| formula | case | functional | remark | common logarithm of the rate in s⁻¹ per empty site for crossing the barrier from the gas at 1 Torr and 25 °C | common logarithm of the rate in s⁻¹ per empty site for crossing the barrier from the gas at 1 Torr and 250 °C | common logarithm of the rate in s⁻¹ per empty site for crossing the barrier from the gas at 1 Torr and 600 °C | log10 of the rate constant in s⁻¹ for reaction from the adsorbed state at 25 °C | log10 of the rate constant in s⁻¹ for reaction from the adsorbed state at 250 °C | log10 of the rate constant in s⁻¹ for reaction from the adsorbed state at 600 °C |
|---|---|---|---|---|---|---|---|---|---|
| (101) face of α-cristobalite SiO2 carrying 4.9 NH2 per nm² | etch step (*O)2Si(OH)2 + H2O(g) → (*O)Si(OH)3 + *OH (H2O breaking the Si-O back bond; once the site has reacted with 1 H2O), supercell cross-section 1.63 nm² | transition-state theory on HSE06-D3(BJ)//r2SCAN+rVV10 with a ωB97M-V cluster correction | r2SCAN+rVV10 missed its lab check on barriers; the surface is metastable, as it has a lower form | -17.2 | -9.2 | -4.9 | -13.3 | -2.4 | 3.3 |